## Cu₃PSe₄ (010)/RbLaO₂ (0001) junction
r²SCAN+rVV10 results
work of separation: 0.338 J m-2
d_min (film–substrate): 3.47 angstrom
interface dipole (ID): 2.56 eV

## PdCoO₂ (0001)/Al₅C₃N (0001) junction
r²SCAN+rVV10 results
remark: this method failed a lab check: work of separation
work of separation: 3.18 J m-2